Within r2SCAN+rVV10 shifted to the HSE06 gap, C7H6ClNS (P-1) is found to have a photon energy at which the direct absorption coefficient reaches 1 μm⁻¹ of 3.20 eV, a calculated blueshift of the absorption onset from the bandgap of 0.04 eV, a photon energy at which the direct absorption coefficient reaches 10 μm⁻¹ of 3.28 eV, a direct contribution to the absorption coefficient at 589 nm of 0.00 per μm and a photovoltaic efficiency limit of a 0.5 μm film from direct optical transitions of 2.8 %.
Within r2SCAN+U+rVV10 shifted to the HSE06 gap, Cr2O2BrF (Pmm2) is found to have a photon energy at which the direct absorption coefficient reaches 1 μm⁻¹ of 3.35 eV, a calculated blueshift of the absorption onset from the bandgap of 0.10 eV, a photon energy at which the direct absorption coefficient reaches 10 μm⁻¹ of 4.16 eV, a direct contribution to the absorption coefficient at 589 nm of 0.00 per μm and a photovoltaic efficiency limit of a 0.5 μm film from direct optical transitions of 1.9 %.